Within r²SCAN+rVV10, vacancy-ordered double perovskite Cs2TeI6 is found to have a cohesive energy (E_c) of 2.37 eV atom⁻¹. Within DFT (r2SCAN), A-type Pr2O3 (space group P-3m1) is found to have an a of 3.890 Å and a cell parameter along the c axis of 6.074 Å. Experiment gives it a = 3.85, c = 6 Å (A-type (hexagonal La2O3 type)). Within r²SCAN0, barium lanthanum indium selenide (BaLa2In2Se7) (space group Pbam) (structure from r2SCAN with the rVV10 vdW correction) is found to have a calculated VBM–CBM gap of 2.44 eV. spinel CdCr2Se4 (space group Fd-3m) was studied in optB86b-vdW, where its Cr spin moment equals 2.86 μB.